First-principles data

Crystal; Space group; Case; Theory; Remark; Result
LaY; P-6m2; -; LDA; -; density of states N(E) averaged over approximately E_F ± 0.2 eV 1.651 states/eV per atom
WAs2; C2/m; (100) surface, 16.0 Å film; r²SCAN; -; density of states N(E) averaged over approximately E_F ± 0.2 eV 0.543 states/eV per atom
In6Al; C2/m; (100) surface, 5.8 Å film; PW91; -; density of states N(E) averaged over approximately E_F ± 0.2 eV 0.527 states/eV per atom
CrTaN2; Cm; (010) surface, 4.1 Å film; LDA; not the ground state; "density of states N(E) averaged over approximately E_F ± 0.2 eV 0.775 states/eV per atom; DOS spin polarization near E_F -0.56 %; maximum local spin moment 1.345 Bohr magnetons"